First-principles data

We ran r2SCAN+rVV10 with HSE06 band edges on fluorite-type NiSi2(111) deposited on cubic ZnS(111)A, coincidence cell 2 (remark: this method failed a lab check: a barrier's change between two metals on one substrate) and found that its n-SBH is 1.72 eV and its p-SBH is 1.69 eV.
We ran r2SCAN+rVV10 with HSE06 band edges on Re(0001) on a Nb2O5(110) substrate and found that its n-SBH is 0.691 eV.
We ran r2SCAN+rVV10 with HSE06 band edges on hexagonal Ru(0001) deposited on orthorhombic Sc2Te3(001) (remark: this method failed a lab check: a barrier's change between two metals on one substrate) and found that its n-SBH is 0.154 eV and its p-SBH is 0.175 eV.
When P4/mmm FePt(001) on Fm-3m KCl(100) is calculated with r2SCAN+rVV10 with HSE06 band edges (remark: this method failed a lab check: a barrier's change between two metals on one substrate), the n-SBH is 3.18 eV and the p-SBH is 3.41 eV.
We ran r2SCAN+rVV10 with HSE06 band edges on cubic YMg(100) deposited on cubic ZnS(100), coincidence cell 2 (remark: this method failed a lab check: a barrier's change between two metals on one substrate) and found that its n-SBH is 1.02 eV and its p-SBH is 2.39 eV.
When the amorphous Y0.6Ge0.4O1.7/4H-SiC insulator-semiconductor interface is calculated with r2SCAN with hybrid band edges (remark: a learned potential made the glass; this method failed a lab check: barrier for electrons), the Ec(Y0.6Ge0.4O1.7) - Ec(4H-SiC) is 0.423 eV.
When orthorhombic Ir2Si(001) deposited on cubic Si(110), coincidence cell 2 is calculated with r2SCAN+rVV10 with HSE06 band edges (remark: this method failed a lab check: a barrier's change between two metals on one substrate), the n-SBH is 0.592 eV and the p-SBH is 0.524 eV.
We ran r2SCAN+rVV10 with HSE06 band edges on R-3m PtCoO2(01-12) on F-43m BeTe(110) (remark: this method failed a lab check: a barrier's change between two metals on one substrate) and found that its n-SBH is 1.64 eV and its p-SBH is 0.748 eV.
When P63/mmc Ti(0001) on P-3m1 CaI2(0001) is calculated with r2SCAN+rVV10 with HSE06 band edges (remark: this method failed a lab check: a barrier's change between two metals on one substrate), the n-SBH is 0.741 eV and the p-SBH is 3.54 eV.
When P42/mnm RuO2(110) on P-4m2 InGaAs2(100) [zincblende (110)] is calculated with r2SCAN+rVV10 with HSE06 band edges (remark: this method failed a lab check: a barrier's change between two metals on one substrate), the n-SBH is 0.265 eV and the p-SBH is 0.294 eV.
When Ga(010) on ZrO2(101) (tetragonal zirconia structure) is calculated with r2SCAN+rVV10 with HSE06 band edges, the n-SBH is 1.85 eV.
We ran r2SCAN+rVV10 with HSE06 band edges on V(110) on ZrO2(110) (polar orthorhombic hafnia structure) and found that its n-SBH is 1.14 eV.
We ran r2SCAN+rVV10 with HSE06 band edges on Pm-3m SrHg(111) on Cm ScAl3N4(010) [wurtzite (11-20)] (remark: this method failed a lab check: a barrier's change between two metals on one substrate) and found that its n-SBH is 2.06 eV and its p-SBH is 2.98 eV.
When cubic VH2(111) deposited on hexagonal AlN(10-10) is calculated with r2SCAN+rVV10 with HSE06 band edges (remark: this method failed a lab check: a barrier's change between two metals on one substrate), the n-SBH is 2.77 eV and the p-SBH is 2.88 eV.
When P42/mnm MoO2(101) on Fm-3m BaF2(111) is calculated with r2SCAN+rVV10 with HSE06 band edges (remark: this method failed a lab check: a barrier's change between two metals on one substrate), the n-SBH is 2.66 eV and the p-SBH is 6.18 eV.
We ran r2SCAN+rVV10 with HSE06 band edges on Fm-3m Pt(110) on P4mm BaTiO3(110), fit 2 (remark: this method failed a lab check: a barrier's change between two metals on one substrate) and found that its n-SBH is 0.732 eV and its p-SBH is 2.55 eV.